According to ωB97X-D3(BJ), gaseous MeOCH2CH2OMe⁺ (doublet, cation of: 1,2-dimethoxyethane) has a least positive Hirshfeld spin population of any oxygen atom of 0.25, a highest Hirshfeld atomic spin density on any O atom of 0.29, a lowest spin population on any one CH2 group from Hirshfeld analysis of 0.18 and a highest spin population of a single CH2 unit from Hirshfeld analysis of 0.19.
At the ωB97X-D3(BJ) level, gaseous CrO2Cl2⁺ (doublet, rearranged, cation of: dichlorodioxochromium) shows a least positive Hirshfeld spin population of any oxygen atom of -0.17, a highest Hirshfeld atomic spin density on any O atom of -0.01, a least positive Hirshfeld spin population of any chlorine atom of -0.01 and a highest Hirshfeld atomic spin density on any Cl atom of 0.00.